| compound | symmetry | system | lab value | method | remark | specific surface energy [J m⁻²] |
|---|---|---|---|---|---|---|
| In$_{2}$AlN$_{3}$(10$\bar{1}$0) slab | P$\bar{3}$m1 | 13.6 Å slab | - | r2SCAN | - | 2.20 |
| Ti$_{3}$Ir$_{2}$Ge$_{3}$(10$\bar{1}$0) slab | P$\bar{6}$2m | 18.3 Å slab | - | SOGGA | doubtful: it includes the strain energy of another functional's geometry | 2.37 |
| In3AsSb2 | C2/m | (010) surface, 8.9 Å film | - | PBEsol | - | 0.43 |
| MgHf4N5 | I4/m | (100) surface, 10.6 Å film | - | PET-OMat-S (machine-learned potential) | - | 1.67 |
| CaRhPtGa2 | P4/nmm | (100) surface, 6.4 Å film | - | r2SCAN | - | 1.29 |
| WPd$_{3}$Cu$_{2}$(110) slab | P4/mmm | 5.9 Å slab | - | HSE06 | doubtful: it includes the strain energy of another functional's geometry | 1.86 |
| YbRu2Ge2 | I4/mmm | (100) surface, 6.3 Å film | - | r2SCAN | - | 1.92 |
| Y3CoTe | P21/m | (010) surface, 5.8 Å film | - | PET-OMat-S (machine-learned potential) | - | 0.85 |
| Sr$_{5}$S$_{4}$Se(100) slab | C2/m | 12.3 Å slab | - | TM | doubtful: it includes the strain energy of another functional's geometry | 1.27 |
| CdO(0001) slab | P6$_{3}$/mmc | 9.5 Å slab | CdO (Fm-3m): mean surface energy 0.5 J/m² (rough surface enthalpy from heat of dissolution of powder, heat of solution calorimetry) | PET-OMat-S (machine-learned potential) | - | 0.46 |
| URhIn(10$\bar{1}$0) slab | P$\bar{6}$2m | 18.5 Å slab | - | PET-OMat-S (machine-learned potential) | - | 1.18 |
| SrSbS$_{2}$I(110) slab | P2$_{1}$/m | 12.6 Å slab | - | HISS | doubtful: it includes the strain energy of another functional's geometry | 0.11 |